amorphous In-Ga-O with In:Ga = 1:1, Ga atom (neighbours O at 1.85, 1.91 and 1.93 Å; H at 1.57 Å; nearest metal Ga at 3.00 Å; 1.57 Å from the defect) at an O vacancy holding one H (charge +1; as H on metal; the missing O was bonded to 1 In and 2 Ga; nearest metals Ga at 1.9 Å, In at 2.3 Å, Ga at 2.8 Å, In at 3.5 Å and In at 3.6 Å) by HSE06 ΔSCF on r2SCAN geometries (remark: not checked against measurements; a learned potential made the glass; without the cell's charged background, about 0.2 eV higher per unit of positive charge) -> Ga 2p binding energy relative to the average for gallium in the defect-free film -0.28 eV
bare anatase TiO2(101), surface Ti atom (bonded to 5 O, and to N of the adsorbate; 0.7 Å below the adsorbate-free surface's top heavy atom; one of 2 alike) beside intact adsorbed SiH(NMe2)3, coverage 0.86 per nm² by HSE06 ΔSCF on r2SCAN+rVV10 geometries (remark: its lab check passed, but had no case like this; its calibration, in a metal, may not carry over; at best metastable, as a reacted form is lower; less sure, as electrons probably drifted into a level that the hole pulls down; less sure for a transition metal in a compound) -> Ti 2p3/2 BE (vs. E_vac of the adsorbate-free surface, one-point calibration to experiment) 463.58 eV